First-principles data

MgNi2F6 (P-31m) / r²SCAN+U / mean on site force constant (Mg) 164 N/m / mean on site force constant (Ni) 250 N/m / mean on site force constant (F) 129 N/m
rhombohedral BiI3, n-type carriers / HSE06+SOC / Seebeck coefficient at 900 K (doping 1e+18 per cm³) -648 μV/K / Seebeck coefficient at 900 K (doping 1e+19 per cm³) -450 μV/K / Seebeck coefficient at 900 K (doping 1e+20 per cm³) -254 μV/K / Seebeck coefficient at 900 K (doping 1e+21 per cm³) -73 μV/K